formula, symmetry, case, theory, result
Pd3CuIn, "C2/c, #15", -, hybrid DFT (HSE06), theoretical band gap 0.00 eV
TaNbV4, "F-43m, #216", -, WC, theoretical band gap 0.00 eV
LaTaFeSn2, "Cmme, #67", 1 + 1 superlattice, WC, density of states within about 0.4 eV of the Fermi level 0.710 states/eV per atom; spin polarisation near the Fermi level -7.56 %; largest spin moment on one atom 2.695 μB
InGaV2O8, "P-1, #2", 2 + 2 superlattice, BEEF-vdW, energy of formation -2.04 eV per atom
Sc2Zr3Ti3P4, "Pmm2, #25", 1 + 1 superlattice, PET-OMAD-S (machine-learned potential), bulk modulus 129 GPa
Nb2NiPt, "Pmm2, #25", 1 + 1 superlattice, DFT (r2SCAN), density 11.94 g/cm³; mean distance to the nearest neighbour 2.731 Å; lattice constant a 2.751 Å; lattice constant b 4.502 Å; lattice constant c 4.938 Å; mean distance from Pt to its 12 nearest neighbours 2.786 Å
SrCaMgGa7, Pmm2, 1 + 1 superlattice, DFT (r2SCAN), volume 20.8 Å³ per atom
SrLaAu4Sn4, "P4mm, #99", 1 + 1 superlattice, DFT (r2SCAN), density of states within about 0.4 eV of the Fermi level 0.371 states/eV per atom